{"compound": "Au6CuPdIn2", "space_group": "P3m1", "system": "1 + 1 superlattice", "method": "LDA", "density of states within about 0.4 eV of the Fermi level [states/eV per atom]": 0.365}
{"compound": "tetragonal Ca2LiCdGa6", "space_group": "P-4m2", "system": "superlattice, 2/2 stacking", "method": "HISS", "density of states within about 0.4 eV of the Fermi level [states/eV per atom]": 0.223}
{"compound": "tetragonal NbRu2Al", "space_group": "P4/mmm", "method": "r²SCAN", "density of states within about 0.4 eV of the Fermi level [states/eV per atom]": 0.178}
{"compound": "trigonal HfNbSe2Te2", "space_group": "P3m1", "method": "LDA", "density of states within about 0.4 eV of the Fermi level [states/eV per atom]": 0.469}
{"compound": "AlSb", "space_group": "P63/mmc", "method": "GGA-PBEsol", "density of states within about 0.4 eV of the Fermi level [states/eV per atom]": 0.374}
{"compound": "hexagonal Hf6MnInBi", "space_group": "P-6", "method": "r²SCAN", "density of states within about 0.4 eV of the Fermi level [states/eV per atom]": 0.869}
{"compound": "orthorhombic HfTi2AlN", "space_group": "Cmcm", "method": "vdW-DF3-opt2", "density of states within about 0.4 eV of the Fermi level [states/eV per atom]": 0.582}
{"compound": "orthorhombic ordered SrAl0.5In0.5Bi2", "space_group": "Pmma", "system": "superlattice, 2/2 stacking", "method": "r²SCAN+D4", "remark": "doubtful: the k-mesh, or the interpolation on it, may be too coarse", "density of states within about 0.4 eV of the Fermi level [states/eV per atom]": 0.424}
{"compound": "trigonal NbSeS", "space_group": "P3m1", "system": "superlattice, 2/2 stacking", "method": "rev-vdW-DF2", "density of states within about 0.4 eV of the Fermi level [states/eV per atom]": 0.540}
{"compound": "rhombohedral Nb3TaTiMo2", "space_group": "R-3m", "system": "superlattice, 2/2 stacking", "method": "BEEF-vdW", "density of states within about 0.4 eV of the Fermi level [states/eV per atom]": 1.131}
{"compound": "tetragonal FeIr2Co", "space_group": "P4/mmm", "method": "HSE", "density of states within about 0.4 eV of the Fermi level [states/eV per atom]": 0.635, "spin polarisation near the Fermi level [%]": 9.58, "largest spin moment on one atom [μB]": 3.457}
{"compound": "LaNiCu2", "space_group": "R3m", "method": "OFR2", "density of states within about 0.4 eV of the Fermi level [states/eV per atom]": 0.602}
{"compound": "orthorhombic ordered Ba0.5Ca0.5Ag2", "space_group": "Pmmm", "system": "superlattice, 1/1 stacking", "method": "GGA-PBEsol", "density of states within about 0.4 eV of the Fermi level [states/eV per atom]": 0.406}
{"compound": "orthorhombic Cr2CoB2", "space_group": "Immm", "method": "r²SCAN-L", "density of states within about 0.4 eV of the Fermi level [states/eV per atom]": 0.776}
{"compound": "Ti4GeBCP", "space_group": "P3m1", "system": "1 + 1 superlattice", "method": "v2-sregTM", "density of states within about 0.4 eV of the Fermi level [states/eV per atom]": 0.471}
{"compound": "CoNiInBi", "space_group": "Pmn21", "method": "vdW-DF-C09", "density of states within about 0.4 eV of the Fermi level [states/eV per atom]": 0.927}
{"compound": "hexagonal Mo4AlRuN2", "space_group": "P-6m2", "system": "superlattice, 1/1 stacking", "method": "LDA", "density of states within about 0.4 eV of the Fermi level [states/eV per atom]": 0.689}
{"compound": "trigonal NiIr2Si2", "space_group": "P-3m1", "method": "r²SCAN", "density of states within about 0.4 eV of the Fermi level [states/eV per atom]": 0.438}
{"compound": "monoclinic TiNi2Pt2", "space_group": "P2/m", "system": "superlattice, 1/1 stacking", "method": "LDA", "density of states within about 0.4 eV of the Fermi level [states/eV per atom]": 1.405, "spin polarisation near the Fermi level [%]": -13.58, "largest spin moment on one atom [μB]": 0.398}
{"compound": "LaCeCu2Si2", "space_group": "P-3m1", "system": "1 + 1 superlattice", "method": "optB88-vdW", "density of states within about 0.4 eV of the Fermi level [states/eV per atom]": 1.578, "spin polarisation near the Fermi level [%]": 37.42, "largest spin moment on one atom [μB]": 0.527}
{"compound": "rhombohedral FeCoRuGe", "space_group": "R-3m", "system": "superlattice, 2/2 stacking", "method": "BLYP", "density of states within about 0.4 eV of the Fermi level [states/eV per atom]": 0.927, "spin polarisation near the Fermi level [%]": -40.72, "largest spin moment on one atom [μB]": 2.852}
{"compound": "triclinic SrCaAgMg", "space_group": "P-1", "system": "superlattice, 2/2 stacking", "method": "GGA-PBEsol", "density of states within about 0.4 eV of the Fermi level [states/eV per atom]": 0.767}
{"compound": "orthorhombic CuNiO2", "space_group": "Pmmm", "system": "superlattice, 3/3 stacking", "method": "r²SCAN+rVV10", "density of states within about 0.4 eV of the Fermi level [states/eV per atom]": 0.500}
{"compound": "orthorhombic Pd3CuAgSb", "space_group": "Pmmm", "system": "superlattice, 1/1 stacking", "method": "HSE", "density of states within about 0.4 eV of the Fermi level [states/eV per atom]": 0.322}
{"compound": "tetragonal Mn4BC", "space_group": "P4/mcc", "system": "superlattice, 1/1 stacking", "method": "r²SCAN", "density of states within about 0.4 eV of the Fermi level [states/eV per atom]": 1.086}
{"compound": "hexagonal Cr3Ge", "space_group": "P6_3/mmc", "method": "HSE", "density of states within about 0.4 eV of the Fermi level [states/eV per atom]": 0.481}
{"compound": "rhombohedral Sc4CoZnAlGa", "space_group": "R-3m", "system": "superlattice, 2/2 stacking", "method": "BEEF-vdW", "density of states within about 0.4 eV of the Fermi level [states/eV per atom]": 0.556, "spin polarisation near the Fermi level [%]": 9.49, "largest spin moment on one atom [μB]": 1.130}
{"compound": "trigonal MgLuAu2Zn2", "space_group": "P-3m1", "method": "vdW-DF-cx", "density of states within about 0.4 eV of the Fermi level [states/eV per atom]": 0.415}
{"compound": "hexagonal Ta2Cu3Ni3", "space_group": "P-6m2", "method": "r²SCAN", "density of states within about 0.4 eV of the Fermi level [states/eV per atom]": 0.821}
{"compound": "trigonal Zn2CrWN4", "space_group": "P3m1", "system": "superlattice, 1/1 stacking", "method": "HSE", "density of states within about 0.4 eV of the Fermi level [states/eV per atom]": 0.048}
{"compound": "tetragonal CrFePt6", "space_group": "P4/mmm", "system": "superlattice, 1/1 stacking", "method": "WC", "density of states within about 0.4 eV of the Fermi level [states/eV per atom]": 1.131, "spin polarisation near the Fermi level [%]": 18.61, "largest spin moment on one atom [μB]": 3.341}
{"compound": "Hf2HgN", "space_group": "P63/mmc", "method": "LDA+SOC", "density of states within about 0.4 eV of the Fermi level [states/eV per atom]": 0.378}